Simulation summary

One Ar atom in a-GeS$_{2}$ (at one cell's lowest site, centred 3.25 Å from the nearest atom of the undisturbed glass, closest contact Ar to Ge 3.40 Å, at rest) was studied in r2SCAN+rVV10 (remark: a learned potential made the glass), where its Bader charge on Ar equals -0.02 e, its maximum atomic displacement of the glass equals 0.17 Å and its strain energy stored in the glass equals 0.02 eV. Within rev-vdW-DF2, the H-transfer step from adsorbed CH$_{4}$ to the Ir(111) surface, CH$_{4}$* → CH$_{3}$* + H* (remark: not checked against measurements) is found to have a reaction energy relative to isolated adsorbed species, without coadsorbate interactions of -0.13 eV. Within r2SCAN+rVV10, monoclinic (P21/c) ZrO2 with Ce on 6.25% of the cation sites (clamped to the polar phase's (111) plane at +2% biaxial strain, in its own lowest orientation, one quasi-random Zr30Ce2O64 cell) (remark: not checked against measurements) is found to have an energy referenced to the polar Pca21 film of -5.4 meV per formula unit. Mo(NtBu)2(NMe2)2 adsorbed on bare Mo(110) (coverage 0.65 per nm², intact) was studied in r2SCAN+rVV10 (remark: at best metastable, as a reacted form is lower in r2SCAN+rVV10), where its adsorbate net charge from Bader analysis equals -1.70 e and its adsorption-induced work function change equals -1.53 eV. polar orthorhombic Hf$_{0.5}$Zr$_{0.5}$O$_{2}$ (space group 29) with cation-site La at 6.25% and compensating O vacancies on 1.56% of the O sublattice ((111) film at +2% biaxial strain, one quasi-random Hf15Zr15La2O63 cell) was studied in DFT (LDA) (remark: not checked against measurements), where its orientationally averaged static dielectric constant, clamped cell equals 27.1, its static dielectric constant normal to the film at fixed strain equals 26.2, its ε$_{∞}$ (mean) equals 5.28, its static dielectric constant along the long a axis at fixed strain equals 22.5, its ε$_{b}$ at fixed strain (static) equals 28.0 and its low-frequency dielectric constant along [001], the polar axis, at constant strain equals 30.8. Within CCSD(T)//ωB97X-D3(BJ), the dissociative attachment process e + NH$_{2}$Br → H⁻ + NHBr in the gas phase (remark: not checked against measurements) is found to have a thermochemical threshold at 0 K of 3.23 eV. Within rev-vdW-DF2//r2SCAN+rVV10, the reaction H* → H(g) (desorption of a radical) at a surface N atom on H-covered GaN(000-1) (H on three top atoms in four, 1.05 nm² cell) (remark: not checked against measurements) is found to have a ΔE$_{des}$ of 4.81 eV. The reaction O-SiH(NMe2)2* + NH2 → O-SiH(NMe2)(NMeCH2)* + NH3 (hydrogen abstraction by a radical; following O-H* + SiH(NMe2)3 → O-SiH(NMe2)2* + HNMe2; the grafted Si is bonded to one O of the surface) on α-cristobalite SiO2(101) with 4.9 single silanols per nm² (1.63 nm² cell) was studied in HSE06-D3(BJ)//r2SCAN+rVV10, where its vacuum-referenced LUMO level of the slab after the step and desorption of any gaseous product equals -1.15 eV. the gas-phase reaction Ag(iPr-amd) → Ag + iPr-amd (iPr-amd: N,N'-diisopropylacetamidinato) was studied in CCSD(T)//PBE0-D3(BJ) (remark: not checked against measurements), where its bond dissociation enthalpy at 298 K equals 206.7 kJ mol⁻¹. Cl at an interstitial site in a-InGaZnO$_{4}$ (at a site where it rests at charge -1 as a chloride ion, with Cl bonded to Zn at 2.35 Å, Ga at 2.58 Å, In at 2.93 Å, In at 2.98 Å, Fermi level at the conduction band minimum, against ½Cl2) was studied in hybrid DFT (HSE06) (remark: a learned potential made the glass; not checked against measurements; one site in one model), where its E$_{f}$ (q = -1) equals -0.28 eV. Within r2SCAN+rVV10, the tetragonal (P42/nmc) phase of HfO$_{2}$ doped with Sc on 6.25% of cation sites, with 1.56% of the O sites vacant for charge compensation (clamped to the polar phase's (111) plane at +3% biaxial strain, in its own lowest orientation, one quasi-random Hf30Sc2O63 cell) (remark: not checked against measurements; the tetragonal cell is distorted, and is tetragonal only on average) is found to have an ε$_{∞}$ (mean) of 4.64. Tricarbonyl(1,3-cyclohexadiene)ruthenium adsorbed on a full inhibitor layer of 3-hexyne (bound by hexyne → C6H9* + ½ H2; 3.2 per nm²), less one molecule per cell, on bare Ru(0001) slab (1.57 nm² cell) was studied in transition-state theory on r2SCAN+rVV10 (remark: not checked against measurements; it binds more strongly between the inhibitors; with estimated vibrations), where its log10 of the molecular desorption rate constant in s⁻¹ at 150 °C equals 12.3.